a (100)-oriented Ru<sub>3</sub>Rh surface (Imm2, No. 44) (film thickness 6.7 Å) was studied in HSEsol (remark: doubtful: it includes the strain energy of another functional's geometry), where its specific surface energy equals 3.75 J m⁻².

a (111)-oriented Sc<sub>2</sub>Ir<sub>6</sub>B surface (Fm-3m, No. 225) (film thickness 4.6 Å) was studied in r²SCAN, where its specific surface energy equals 2.46 J m⁻².

a (11-20)-oriented Na<sub>2</sub>ScO<sub>6</sub>I surface (R-3, No. 148) (film thickness 5.5 Å) was studied in HSE, where its specific surface energy equals 1.18 J m⁻².

Within r²SCAN, a (101)-oriented YSc<sub>2</sub>Pd<sub>3</sub> surface (P4/mmm, No. 123) (film thickness 9.4 Å) is found to have a specific surface energy of 1.51 J m⁻².

a (100)-oriented YScGa surface (P4/nmm, No. 129) (film thickness 12.7 Å) was studied in r²SCAN, where its specific surface energy equals 1.27 J m⁻².

a (100)-oriented In<sub>2</sub>BP<sub>3</sub> surface (I-4m2, No. 119) (film thickness 7.5 Å) was studied in HSE (remark: doubtful: it includes the strain energy of another functional's geometry), where its specific surface energy equals 0.53 J m⁻².

a (001)-oriented aluminum(III) oxide surface (P2<sub>1</sub>/c, No. 14) (film thickness 5.0 Å) was studied in GGA-PBEsol, where its specific surface energy equals 0.97 J m⁻². As measured, Al2O3 (phase not stated) has a mean surface energy of 0.905 J/m² (polycrystal).

Within BEEF-vdW, the (100) surface of Hf3Si2 (P4/mbm) (17.4 Å film) (remark: doubtful: it includes the strain energy of another functional's geometry) is found to have a specific surface energy of 2.49 J m⁻².

a (10-10)-oriented Ca<sub>3</sub>Pd<sub>2</sub>In<sub>3</sub>Ge surface (P-62m, No. 189) (film thickness 13.1 Å) was studied in r²SCAN+D3(BJ)-ATM, where its specific surface energy equals 1.03 J m⁻².

Within PET-OMat-S (machine-learned potential), a (10-11)-oriented Ta<sub>5</sub>Nb<sub>2</sub>Ni<sub>6</sub> surface (R-3m, No. 166) (film thickness 8.3 Å) is found to have a specific surface energy of 2.61 J m⁻².

Within HISS, a (010)-oriented orthorhombic TlO<sub>4</sub>Cl surface (Pnma, No. 62) (film thickness 8.6 Å) (remark: doubtful: it includes the strain energy of another functional's geometry) is found to have a specific surface energy of 0.12 J m⁻².

a (0001)-oriented Ag<sub>3</sub>ZnIn<sub>3</sub> surface (P6<sub>3</sub>/mmc, No. 194) (film thickness 6.7 Å) was studied in r²SCAN+D3(BJ)-ATM, where its specific surface energy equals 0.94 J m⁻².

Within HSE, a (010)-oriented MgSnPAs surface (Cc, No. 9) (film thickness 12.7 Å) is found to have a specific surface energy of 0.68 J m⁻².

a (010)-oriented GaAl<sub>2</sub>N<sub>3</sub> surface (Cc, No. 9) (film thickness 9.4 Å) was studied in r²SCAN+rVV10+SOC (remark: doubtful: it includes the strain energy of another functional's geometry), where its specific surface energy equals 2.49 J m⁻².

Within r²SCAN+SOC, a (100)-oriented Y<sub>2</sub>PdGe surface (P2<sub>1</sub>/m, No. 11) (film thickness 10.8 Å) (remark: doubtful: it includes the strain energy of another functional's geometry) is found to have a specific surface energy of 0.95 J m⁻².

a (100)-oriented Ni<sub>2</sub>CuAl surface (I-4m2, No. 119) (film thickness 3.6 Å) was studied in EAM (force field), where its specific surface energy equals 1.52 J m⁻².